{"formula": "ordered In₀.₂₅Al₀.₇₅P₀.₇₅Sb₀.₂₅", "sg": "P3m1", "xc": "DFT-LDA", "lowest optical phonon at the zone centre (negative if imaginary) [cm⁻¹]": 47.13}
{"formula": "Rh2 Ti1", "sg": "Cmmm", "xc": "DFT (r2SCAN)", "lattice constant a [Å]": 3.843, "lattice constant b [Å]": 11.92, "lattice constant c [Å]": 3.727, "density [g/cm³]": 9.868, "mean distance to the nearest neighbour [Å]": 2.639, "shortest distance from Rh to its first shell of neighbours [Å]": 2.606}
{"formula": "In2Ga2S3Se", "sg": "R3m", "xc": "HSE06+D3(BJ)", "calculated smallest direct gap [eV]": 1.690}
{"formula": "fluorite-type SrCl₂", "sg": "Fm3̄m", "xc": "HSE06+BSE", "binding energy of the lowest direct exciton [eV]": 0.753, "refractive index at 589 nm with excitons": 1.849, "measured": "refractive index = 1.65 (at 589 nm)"}
{"formula": "SrHfPd2Al", "sg": "I-4m2", "xc": "MS1", "formation energy [eV per atom]": -0.63}
{"formula": "LaBiCu2O2Te2", "sg": "P4mm", "xc": "MACE-MPA-0 (machine-learned potential)", "remark": "without LO-TO splitting", "highest zone-center phonon frequency [cm⁻¹]": 342}
{"formula": "B2 MnRh", "case": "ε_biax = +0.8% in the (110) plane", "xc": "PBEsol+SOC", "net magnetic moment [μB per atom]": 2.04}
{"formula": "In1 O4 Ta1", "sg": "Cmmm", "case": "-1% strain applied along the [100] axis", "xc": "hybrid DFT (HSE06)", "calculated band gap [eV]": 4.13}
{"formula": "MgPd3Cu2", "sg": "P-3m1", "xc": "hybrid DFT (HSE06)", "formation energy [eV per atom]": -0.51}
{"formula": "Bi1 Ga1 Pt2 Zr2", "sg": "I4̄2d", "xc": "PET-OMat-S (machine-learned potential)", "volume [Å³ per atom]": 21.7}
{"formula": "ordered KCsS₀.₅Se₀.₅", "sg": "P4mm", "xc": "AK13", "mean electronic relative permittivity": 2.870, "onset of strong absorption (10 per μm) [eV]": 5.066, "reflectance at 589 nm [%]": 7.099, "refractive index at 589 nm": 1.726, "extinction coefficient at 589 nm": 0.000, "refractive index at 193 nm": 2.442}
{"formula": "Cd1 Pd1", "sg": "Pm3̄m", "case": "in the PdIn lattice", "xc": "LAK", "remark": "doubtful", "mean Fermi velocity [10⁵ m/s]": 7.973}
{"formula": "Al3 Ge2 Sc3 Zn1", "sg": "P6̄2m", "xc": "DFT (r2SCAN)", "volume [Å³ per atom]": 17.6}
{"formula": "Co3 Cs1 K2 Se6", "sg": "C2/m", "xc": "mBJ", "hole mass (harmonic mean over directions) [m_e]": 0.628}
{"formula": "S3 Se2 Te1 Zn6", "sg": "R3m", "xc": "Stillinger-Weber (force field)", "bulk modulus [GPa]": 92}
{"formula": "Ag1 Rh2 Ru1", "sg": "P4/mmm", "xc": "DFT (r2SCAN)", "calculated band gap [eV]": 0.00}